{"formula": "MgHg3Se3Te", "sg": "Amm2, orthorhombic", "xc": "PET-OMat-S (machine-learned potential)", "heat of formation [eV/atom]": -0.4}